Simulation summary

1. trigonal Ge4I2Se3 in P-3m1: r2SCAN+D4 formation enthalpy -0.19 eV per atom